DFT results

With r2SCAN with semicore states, we obtain for a Zn atom (bonded to 4 O at 1.92 to 2.14 Å) in a-InGaZnO$_{4}$ (low density, 4.75 g/cc) (defect-free, quenched sample 5) (remark: such values missed their lab check; a learned potential made the glass) a ⁶⁷Zn quadrupole coupling constant (C_Q) of 23.8 MHz.